Formula; Symmetry; Case; Theory; Remark; Result
gas-phase reaction Hf(CH3)2Cp2 + cyclo[OSiH2OSiH2] → Hf(OSiH2OSiH2(cyclo[CHCHCHCHCH]))(CH3)2Cp; -; "second reactant: a molecular model of a siloxane ring of two Si; surface modeled: silica"; transition-state theory with Eckart tunneling on r2SCAN-D4//ωB97X-D3(BJ); not checked against measurements; "common logarithm of the high-pressure limiting rate coefficient in cm³ molecule⁻¹ s⁻¹ at 100 °C -24.1; common logarithm of the high-pressure limiting rate coefficient in cm³ molecule⁻¹ s⁻¹ at 200 °C -22.2; common logarithm of the high-pressure limiting rate coefficient in cm³ molecule⁻¹ s⁻¹ at 300 °C -21.0; common logarithm of the high-pressure limiting rate coefficient in cm³ molecule⁻¹ s⁻¹ at 400 °C -20.1"
gas-phase reaction MoCl5(OH) → MoCl5 + OH; -; -; ωB97M(2)//PBE0-D3(BJ); not checked against measurements; reaction enthalpy for bond cleavage at 298 K 203.1 kJ/mol
an isolated pair of neutral Al and Sr atoms; -; lowest electronic state found, classical scattering by the repulsive part of the potential, by centre-of-mass energy; scalar-relativistic LDA; not checked against measurements; "cross section for momentum transfer at an energy of 100 eV 3.91 Å²; cross section for momentum transfer at an energy of 300 eV 2.13 Å²; cross section for momentum transfer at an energy of 1000 eV 1.02 Å²; cross section for momentum transfer at an energy of 3000 eV 0.472 Å²"
reaction TaI* → Ta* + I* on N-terminated ε-TaN(10-11); -; -; optB88-vdW//rev-vdW-DF2; the same calculation in rev-vdW-DF2 missed its lab check; intrinsic activation energy of the surface step, from the adsorbed reactant 0.37 eV
quartz (silica); P3221; H interstitial next to Ga replacing Si, net magnetization 1 μB (q = -1), 0 μB (q = -2), metastable geometry for q = -2; HSE06; "it has rearranged away from the named sites; one charge is never the lowest (negative U); the pair isn't bound at some charges"; "ΔQ (-1/-2) 7.53 amu^½ Å; maximum displacement of any atom between the q = -1 and q = -2 geometries 0.55 Å"
shorted parallel-plate capacitor made of (0001)-oriented WZ Al0.67Sc0.33N and (111)-oriented, titanium-terminated TiN electrodes; -; 8 cation planes thick, ordered alloy with zigzag chains of the rarer cation, rock-salt TiN strained to fit the film, abrupt single-domain model, with 2/3 N added for each outermost cation at its top interface, polarized away from the top interface; TASK on r2SCAN+rVV10 geometries; "not checked against measurements; the electrode is strained by up to 5.6%; an electrode reconstructed"; change in the top electron barrier on going from the stoichiometric to the off-stoichiometric interface 1.24 eV
the gas-phase dissociation W(iPr)F5 → WF5 + iPr; -; -; B2GP-PLYP-D3(BJ)//ωB97X-D3(BJ); not checked against measurements; bond dissociation energy D_0 1.94 eV
PF3 on the Co/Si-terminated (110) surface of CoSi2; -; -; rev-vdW-DF2; -; "smallest bond length between P of the adsorbate and Co of the surface 2.09 Å; adsorbate F–P bond length 1.58 Å"
gas-phase reaction CuCp(CNMe) → CuCp + CNMe; -; CNMe: methyl isocyanide; CCSD(T)//PBE0-D3(BJ); -; reaction enthalpy for bond cleavage at 298 K 229.3 kJ/mol
amorphous Ga-Zn-O with Ga:Zn = 2:1; -; "O atom (bonded to 3 Ga; 3.89 Å from the defect) at interstitial H (charge -1; as a hydroxyl; nearest metals Ga at 2.5 Å, Ga at 2.5 Å, Zn at 2.9 Å, Ga at 3.0 Å and Ga at 3.2 Å)"; HSE06 on r2SCAN geometries; "such values missed their lab check; a learned potential made the glass; metals trap two of the electrons, and in HSE06 such forms are almost never as stable as charge +1; includes a lasting rearrangement of the glass"; ¹⁷O quadrupolar coupling constant C_Q 5.07 MHz
the gas-phase ion-pair formation e⁻ + Fe(C2H4)(CO)3 → Fe(CO)3⁻ + C2H4⁺ + e⁻; -; -; B2GP-PLYP-D3(BJ)//ωB97X-D3(BJ); "not checked against measurements; a ground state's spin is unsure; spin-contaminated"; minimum energy thermochemically required for the reaction at 0 K 9.64 eV
bcc Mo(110)–bcc Ta(110)–bcc Mo(110) double-interface system with 7 Ta planes; -; lowest layer listed first, strain within 3.1%, close-packed rows parallel; PBEsol + Landauer transport; "the same calculation in r2SCAN missed its lab check on sharp joins of pure metals; an idealized interface"; "area-normalized resistance 0.740 fΩ m²; mean probability of electron backscattering at the interface 46.4 %; Landauer conductance per unit area 0.6266 ×10¹⁵ S/m²"